compound; space group; system; theory; remark; result
Rh atom inserted into amorphous Ru50Ti50; -; relaxed from the largest voids, mean over sites; RPBE on r2SCAN geometries; "not checked against measurements; a learned potential made the glass"; "dissolution energy relative to bulk Rh -0.80 eV; E_sol at the saddle point of the easiest hop, referenced to bulk Rh 0.37 eV"
MoSi2; #139; ruthenium substitutional on silicon; r²SCAN; "not checked against measurements; may not be converged with the cell's size"; heat of solution of ruthenium (references: bulk Ru and bulk Si) 3.55 eV
TiN; #225; sodium in an interstitial position; optB86b-vdW on r2SCAN geometries; not checked against measurements; dissolution energy of Na, referenced to bulk Na 9.80 eV
an extra Cu atom in amorphous GeSe2; -; charge -1, Fermi level at mid-gap, mean over cells' lowest sites; DD-PBE0 on r2SCAN geometries; "not checked against measurements; a learned potential made the glass; the guest binds to a flaw of the glass in some cells"; solution energy relative to an isolated Cu atom -3.27 eV
ZrC; Fm-3m; Ru on C's site; r²SCAN; not checked against measurements; solution energy of Ru relative to bulk Ru and diamond 6.35 eV
extra Cu atom in porous organosilicate glass (SiCOH) with two methyl groups to three Si; -; charge +2, Fermi level at mid-gap, mean over cells' lowest sites; PBEsol on r2SCAN geometries; "not checked against measurements; the glass is a bond-switching model"; "dissolution energy relative to bulk Cu 5.75 eV; solution energy relative to an isolated Cu atom 1.68 eV"
Mo; Im-3m; B trapped at a vacancy, B next to 13 Mo, including the vacancy's formation, B taken from B2H6 with release of H2; r²SCAN; not checked against measurements; "solution energy E_sol excluding zero-point energy 2.25 eV; solution energy E_sol including zero-point energy 1.85 eV"
Ti; #194; hydrogen in an interstitial position, most stable site, H taken from H2 gas; PBEsol on rescaled r2SCAN geometries; -; "solution energy E_sol excluding zero-point energy -0.59 eV; ΔE_sol (with r2SCAN ZPE correction) -0.55 eV"